{"compound": "InAlN2", "space_group": "Pna2_1", "system": "(010) surface, 10.0 Å film", "method": "HSE06@PBE", "electron affinity [eV]": 3.97}
{"compound": "Ga2SeS", "space_group": "P-3m1", "system": "two-dimensional crystal, 2 layers", "method": "PBEsol+D3(BJ)", "electron affinity [eV]": 4.05}
{"compound": "GaSb", "system": "(110) surface slab, about 11 Å thick", "method": "DFT-PBEsol", "electron affinity [eV]": 4.15}
{"compound": "Sn2PtS3Se3", "space_group": "Cm", "system": "two-dimensional crystal, 1 layer", "method": "r²SCAN+rVV10", "remark": "doubtful", "electron affinity [eV]": 4.80}
{"compound": "Sc3Sb2AsSe3Te6", "system": "two-dimensional crystal", "method": "rSCAN", "remark": "doubtful", "electron affinity [eV]": 5.21}
{"compound": "columbite TiO2", "system": "(100) surface, 11.3 Å film", "measured": "TiO2 (phase not stated): electron affinity 4 eV", "method": "DFT-r2SCAN", "electron affinity [eV]": 5.20}
{"compound": "BN", "space_group": "P-6m2", "system": "sheet, 2 layers", "measured": "BN (cubic, F-43m): electron affinity -0.3 eV", "method": "r²SCAN+rVV10", "remark": "doubtful", "electron affinity [eV]": 1.02}
{"compound": "SnO2", "space_group": "P3_121", "system": "(0001) surface, 8.3 Å film", "measured": "SnO2 (P42/mnm): electron affinity 4.8 eV", "method": "DFT (LDA)", "electron affinity [eV]": 5.83}
{"compound": "BeGeAs2", "space_group": "R3m", "system": "(11-20) surface, 3.8 Å film", "method": "rev-vdW-DF2", "electron affinity [eV]": 4.55}
{"compound": "CrBr3", "system": "two-dimensional crystal", "method": "DFT-r2SCAN", "electron affinity [eV]": 4.55}
{"compound": "alpha-PbO2-type GeO2", "system": "(001) surface, 7.3 Å film", "method": "PBE0@PBE", "electron affinity [eV]": 4.56}
{"compound": "SrTe", "system": "(110) surface slab, about 9 Å thick", "method": "DFT-PBEsol", "electron affinity [eV]": 2.61}
{"compound": "YAlO3", "system": "(11-20) surface slab, about 11 Å thick", "method": "HSE06@PBE", "electron affinity [eV]": 2.13}
{"compound": "Ga2Al3Sb5", "space_group": "Cm", "system": "(11-20) surface, 8.7 Å film", "method": "MS2", "electron affinity [eV]": 4.07}
{"compound": "Rh2O3", "space_group": "R-3c", "system": "(0001) surface, 9.4 Å film", "method": "RPBE", "electron affinity [eV]": 4.40}
{"compound": "HfZrO4", "system": "(001) surface slab, about 8 Å thick ({101} on the underlying tetragonal axes), with Se for the outermost O", "method": "HSE06@PBE", "electron affinity [eV]": 4.33}